K4CuP2S8 (P-1) was studied in r2SCAN+rVV10 shifted to the HSE06 gap, where its refractive index at 589 nm (at 12° from a) equals 1.83, its refractive index at 589 nm (at 33° from b) equals 2.02 and its refractive index at 589 nm (at 38° from c) equals 2.23.
Within DFT (r2SCAN), Cu1 Ir3 Rh12 (P4/mmm) is found to have a mean Bader charge (Rh) of 0.02 e, a mean Bader charge (Ir) of -0.16 e and a mean Bader charge (Cu) of 0.23 e.
Within DFT (r2SCAN), Mg1 N2 Ta1 (I4_1/amd) is found to have an elastic constant (C11) of 604 GPa, an elastic constant (C12) of 147 GPa, an elastic constant (C13) of 108 GPa, an elastic constant (C33) of 464 GPa, an elastic constant (C44) of 162 GPa and an elastic constant (C66) of 213 GPa.
Fe6 Ni1 Rh1 (Cmmm) was studied in DFT (r2SCAN), where its resistivity times mean free path along worst axis equals 14.3 ×10⁻¹⁶ Ω m² and its spin polarisation of current equals 86 %.
Within DFT (r2SCAN), Y8AsP3S4 (R-3m) is found to have a states at the Fermi level per eV per atom of its element (Y 4d) of 0.52, a states at the Fermi level per eV per atom of its element (As 4s) of 0.002, a states at the Fermi level per eV per atom of its element (As 4p) of 0.088, a states at the Fermi level per eV per atom of its element (P 3p) of 0.073 and a states at the Fermi level per eV per atom of its element (S 3p) of 0.072.
Within r2SCAN shifted to the HSE06 gap, O7 Se2 Th1 (P2_1/c) is found to have a refractive index at 589 nm (at 25° from c) of 1.85, a refractive index at 589 nm (along b) of 1.87 and a refractive index at 589 nm (at 12° from a) of 1.89.
KYb3F10 (Fm-3m) was studied in hybrid DFT (HSE06), where its calculated least direct gap equals 6.46 eV.
Within r2SCAN+rVV10, Al1 Au2 Ga1 Se4 (I-4) is found to have a mean Bader charge (Au) of 0.05 e, a mean Bader charge (Ga) of 1.08 e, a mean Bader charge (Al) of 2.20 e and a mean Bader charge (Se) of -0.85 e.
Within DFT (r2SCAN), Ga1 N2 Ti7 (Fm-3m) is found to have a formation energy of -1.0 eV/atom.
Within DFT (r2SCAN), Mg5Sn6 (C2/m) is found to have an electrons per atom (filled shells, Sn 5s) of 1.7, a band centre from the Fermi level (filled shells, Sn 5s) of -6.95 eV, an electrons per atom (filled shells, Sn 5p) of 3.2 and a band centre from the Fermi level (filled shells, Sn 5p) of -2.60 eV.
Ba3 In1 Sr6 (P2_1/m) was studied in DFT (r2SCAN), where its states at the Fermi level per eV per atom of its element (Ba 5d) equals 0.59, its states at the Fermi level per eV per atom of its element (Sr 4d) equals 0.41, its states at the Fermi level per eV per atom of its element (In 5s) equals 0.028 and its states at the Fermi level per eV per atom of its element (In 5p) equals 0.60.
Within DFT (r2SCAN), Ag3 Ba1 Ga2 (P6/mmm) is found to have an absorption of a small sphere in water (400 to 700 nm) of 25 μm²/μm³ and an absorption of a small sphere in water (700 to 1350 nm) of 4.3 μm²/μm³.
Mn2Pt8P (P4/mmm) was studied in DFT (r2SCAN), where its mean Bader basin volume (Mn) equals 9.7 Å³, its mean Bader basin volume (Pt) equals 17.0 Å³ and its mean Bader basin volume (P) equals 10.8 Å³.
Cd1 Cu2 Zr1 (Fm-3m) was studied in DFT (r2SCAN), where its colour CIELAB (L*) equals 69, its colour CIELAB (a*) equals 5, its colour CIELAB (b*) equals -5 and its colour CIELAB (C*) equals 7.
RuIr2 (I4/mmm) was studied in DFT (r2SCAN), where its plasma frequency equals 9.12 eV, its rms Fermi velocity equals 7.46 ×10⁵ m/s, its resistivity times mean free path equals 4.67 ×10⁻¹⁶ Ω m², its lowest plasma frequency equals 8.01 eV, its highest plasma frequency equals 9.62 eV and its resistivity times mean free path along best axis equals 4.14 ×10⁻¹⁶ Ω m².
Within r2SCAN+rVV10, Hf2 Te3 (P-1) is found to have a states at the Fermi level per eV per atom of its element (Hf 5d) of 0.93, a states at the Fermi level per eV per atom of its element (Te 5s) of 0.007 and a states at the Fermi level per eV per atom of its element (Te 5p) of 0.10.
Within DFT (r2SCAN), As2 Pd1 Sr1 (Cmcm) is found to have a bulk modulus of 76 GPa.
Within DFT (r2SCAN), Al1 F6 Rb2 Tl1 (Fm-3m) is found to have an energy above hull of 14 meV/atom, a cohesive energy of 4.42 eV/atom, a density of 4.90 g/cm³ and a formation energy with spin-orbit coupling of -3.159 eV/atom.
Within DFT (r2SCAN), Eu1 O7 Rb3 Si2 (P6_3/mmc) is found to have an electron effective mass of 9.50 m_e.
Within r2SCAN+U, Cr1 Mn2 O24 P6 Ti3 (R3) is found to have a calculated band gap of 0.8 eV.
C2H10O3S (P2_1/c) was studied in r2SCAN+rVV10, where its nearest neighbours (H–O) equals 0.98 Å, its nearest neighbours (C–H) equals 1.09 Å and its nearest neighbours (O–S) equals 1.53 Å.
Within DFT (r2SCAN), Au1 Nb6 Pd5 (Immm) is found to have a nearest neighbours (Nb–Nb) of 2.78 Å, a nearest neighbours (Pd–Pd) of 2.79 Å and a nearest neighbours (Pd–Au) of 2.80 Å.
Within r2SCAN+U, Cd3 Cl16 Mn5 (Cm) is found to have a formation energy of -1.5 eV/atom.
Pd2 Pt3 W1 (P2/m) was studied in DFT (r2SCAN), where its calculated band gap with spin-orbit coupling equals 0.00 eV.